Simulation summary

With revPBE, we obtain for AlTaO4 in #13 (remark: doubtful: it includes the strain energy of another functional's geometry) an energy relative to the P-4m2 phase of -207.0 meV/atom.

With PET-OMAD-S (machine-learned potential), we obtain for ordered Hf0.5Zr0.5S2 in #65 an energy relative to the P-4m2 phase of -107.3 meV/atom.